DFT results

compound	symmetry	functional	lattice thermal conductivity at 300 K from the Slack model [W/m·K]
Cs4CdP2	R-3m	Slack's formula on r²SCAN+rVV10's elastic constants	0.4
Zn2GaSbN4	Pc	Slack's formula on r²SCAN's elastic constants	8.7